{"formula": "Ga2PdTe4", "sg": "I4/m", "case": "temperature: 600, bands: hse06, carriers: electrons, doping: 19", "xc": "perturbation theory (r²SCAN)", "optical dielectric constant (AMSET input)": 11.5}